Computed values

The initial uptake of dicarbonyl(methylcyclopentadienyl)(nitrosyl)molybdenum with no inhibitor on bare Co(0001) versus amorphous SiO2 with 4.1 OH per nm² (precursor at 10 Pa) was studied in transition-state theory on optB88-vdW//r2SCAN+rVV10 (no better than guessing on published processes) (remark: r2SCAN+rVV10 missed its lab check on sticking probabilities; first steps on ideal surfaces, not a film's selectivity; one patch of a glass that a learned potential made; the limits are for a further step that takes 1 s or no time; the slab has a lower form; this approach missed its lab check on selectivity; uptake on Co(0001) may be too high), where its lower bound on the orders of magnitude by which uptake is faster on Co(0001) than on SiO2 at 150 °C equals 0.0 and its log10(uptake rate on Co(0001) / uptake rate on SiO2) at 150 °C, upper limit equals 11.1. Within HSE06, the C self-interstitial in 3C-SiC (3C polytype, charge 0, spin 1, about D2d symmetry, nucleus: Si with 4 C at 1.78 to 1.89 Å, 1.78 Å from the atom with the most spin, mean of 4 alike) is found to have a Voronoi atomic spin population ρ of 0.053 electrons, a site-projected net spin of s character (PAW sphere) of 0.010 electrons, an atomic p spin population ρp (PAW sphere) of 0.015 electrons and a Nd↑ − Nd↓ in the atom's PAW sphere of 0.019 electrons.